When triclinic Ba2Se5Sr2Te3Ti2 (#1) is calculated with HSE06, the formation energy is -1.69 eV per atom.
We ran GGA-PBEsol on trigonal CuGa3Ni2 (#164) and found that its formation energy is -0.29 eV per atom.
When tetragonal Ge3Pb (#115) is calculated with HSE06 (remark: doubtful: it includes the strain energy of another functional's geometry), the formation energy is 0.19 eV per atom.
When trigonal Ca2LuS3 (#164) is calculated with HSE06, the formation energy is -2.21 eV per atom.
When tetragonal NiTi2V2Zn (#119) is calculated with LDA (remark: doubtful: it includes the strain energy of another functional's geometry), the formation energy is -0.06 eV per atom.
We ran WC on Fe2Pt3Ni (C2/m) (remark: doubtful: it includes the strain energy of another functional's geometry) and found that its formation energy is -0.20 eV per atom.
When tetragonal CuIn2Pd (#123) is calculated with HSE06 (remark: doubtful: it includes the strain energy of another functional's geometry), the formation energy is -0.36 eV per atom.
When rhombohedral AsMg2Pt3 (#166) is calculated with MS-PBEl, the formation energy is -0.69 eV per atom.